Calculations on a rearranged model of OH-containing a-Al$_{2}$O$_{3}$ with HCl adsorbed at an areal density of 5.4 nm⁻² (1.11 nm² cell) with rev-vdW-DF2//r²SCAN+rVV10 (remark: a rebuilt layer, which a real surface needn't reach; one patch of a glass that a learned potential made) yield a vacuum-level shift ΔE$_{vac}$ from the unmodified surface, with the slab-interior potential as reference of 1.63 eV.
Calculations on hydroxylated monoclinic HfO$_{2}$($\bar{1}$11) (2.3 terminal + 2.3 bridging OH nm⁻²) after adsorbing 6.1 HF nm⁻² (1.31 nm² cell) with HSE06//r²SCAN+rVV10 (remark: a rebuilt layer, which a real surface needn't reach) yield a vacuum-level shift ΔE$_{vac}$ from the unmodified surface, with the slab-interior potential as reference of 0.24 eV.
Calculations on the clean p(2×2)-reconstructed Si(100) surface with asymmetric (buckled) dimers after uptake of 1.7 HBr/nm² (1.18 nm² cell) with RPBE//r²SCAN+rVV10 (remark: r2SCAN+rVV10 missed its lab check on level shifts) yield a vacuum-level shift ΔE$_{vac}$ from the unmodified surface, with the slab-interior potential as reference of 0.14 eV.
Calculations on S-substituted wurtzite ZnO(10$\bar{1}$0) (1.5 O per nm² replaced, starting from the bare surface) (1.34 nm² cell) with RPBE//r²SCAN+rVV10 yield a vacuum-level shift ΔE$_{vac}$ from the unmodified surface, with the slab-interior potential as reference of 0.24 eV.
Calculations on initially clean anatase TiO$_{2}$(101) after substitution of 2.6 O atoms per nm², each by 2 Cl (1.16 nm² cell) with r²SCAN+rVV10 yield a vacuum-level shift ΔE$_{vac}$ from the unmodified surface, with the slab-interior potential as reference of 0.97 eV.
Calculations on the hydroxylated (111) surface of bixbyite In$_{2}$O$_{3}$ with 3.4 bridging OH groups per nm², following adsorption of 0.6 HF per nm² (1.78 nm² cell) with rev-vdW-DF2//r²SCAN+rVV10 yield a vacuum-level shift ΔE$_{vac}$ from the unmodified surface, with the slab-interior potential as reference of 0.36 eV.
With r²SCAN+rVV10, we obtain for a rearranged form of bare β-Si3N4(0001), after replacing 2 N by 3 O at 5.3 places per nm² (1.50 nm² cell) (remark: a rebuilt layer, which a real surface needn't reach; the slab may be too thin) a vacuum-level shift ΔE$_{vac}$ from the unmodified surface, with the slab-interior potential as reference of 1.17 eV.